When Si dangling-bond defect backed by Ge, O and Si, one each, near the interface of HfO2/SiO2 on Si0.5Ge0.5(001) strained to Si (0.6 Å below interface 1 on the Si0.5Ge0.5 side, top SiO2/Si0.5Ge0.5(001) interface) is calculated with TASK (remark: one site in one model; one charge is only metastable; the same calculation in HSE06 failed its lab check on Si and SiC), the transition level above valence band of Si0.5Ge0.5 (+1/0) is -0.22 eV and the transition level above valence band of Si0.5Ge0.5 (0/-1) is 0.80 eV.